Computed values

At the DFT (PBE) level, Pb2YF7 (Immm) shows a magnetization M of 0.00 μB/atom.
According to DFT (r2SCAN), B2 Ge1 Mg1 O6 (R-3, rhombohedral) has a density of 4.10 g/cc, a decomposition energy (negative if stable) of -11 meV atom⁻¹ and an atomisation energy per atom of 5.98 eV/atom.
According to DFT (r2SCAN), P1 Si1 Ti1 (P4/nmm, tetragonal) has a magnetization M of 0.00 μB/atom.
At the r2SCAN+D4 level, SbSBr (Pmmn) shows a magnetization M of 0.00 μB/atom.